[G0W0@ωB97X-D3(BJ)//ωB97X-D3(BJ)] gaseous Si(OMe)3(OAc), name: (acetato)trimethoxysilane (remark: not checked against measurements): binding energy of occupied level 18 (counted from the highest, with levels of like energy grouped) = 20.1 eV, binding energy of occupied level 19 (counted from the highest, with levels of like energy grouped) = 22.5 eV, binding energy of occupied level 20 (counted from the highest, with levels of like energy grouped) = 23.0 eV, binding energy of occupied level 21 (counted from the highest, with levels of like energy grouped) = 24.4 eV, binding energy of occupied level 22 (counted from the highest, with levels of like energy grouped) = 31.1 eV, binding energy of occupied level 23 (counted from the highest, with levels of like energy grouped) = 32.0 eV
[HSE06] Hf0.5Zr0.5O2/SiO2 bilayer on (001) silicon, Zr atom (bonded to 6 O at 1.98 to 2.21 Å; 4.4 Å from the defect's centre; 4.9 Å into the amorphous Hf0.5Zr0.5O2 from the SiO2/Hf0.5Zr0.5O2 interface nearest the channel's upper face) at interstitial H (charge +1; 4.9 Å into the amorphous Hf0.5Zr0.5O2 from the SiO2/Hf0.5Zr0.5O2 interface nearest the channel's upper face) in a stack (remark: one small model of the interface): intrinsic-atomic-orbital (IAO) charge of Zr (ground state) = 1.60 e